First-principles data

## SnPb₃CGe₃ (Amm2)
LAK results
remark: doubtful: it includes the strain energy of another functional's geometry
formation energy per atom: 0.63 eV/atom

## lutetium oxide, (0001) thin film, t ≈ 12 Å, outermost O atoms replaced with Se
LAK results
theoretical band gap Eg: 1.52 eV

## Lu6AlGaO12 (R-3)
PBEsol results
hole conductivity effective mass (directional harmonic mean): 1.931 m₀
Voigt–Reuss–Hill shear modulus: 73.04 GPa
E_VRH: 191.7 GPa
C11: 290.3 GPa
C12: 107.8 GPa
C13: 129.2 GPa

## Si₂CGe (Pmn2₁)
PBEsol results
formation energy per atom: 0.16 eV/atom

## ScAl5N6 (R32), C substituting for N (site 2 of 3), 8.33% C
PBE results
remark: doubtful: the moment doesn't fit the electron count, so bands are partly filled on this k-mesh
net magnetic moment of the simulation cell (spin only): 0.715 μ_B
maximum atom-resolved spin moment: 0.106 μ_B

## Ti₂Cu (I4/mmm)
PBEsol results
DOS within ~0.2 eV of EF: 0.592 states/eV per atom
⟨vF⟩: 3.296 10⁵ m/s

## BiNbTe₄ (110) (Imma), 5.7 Å thick film
MS2 results
ionization energy: 4.65 eV

## Ge₂BiSbTe₅ (010) (Cm), 6.1 Å thick film
LDA results
electron affinity (EA): 3.98 eV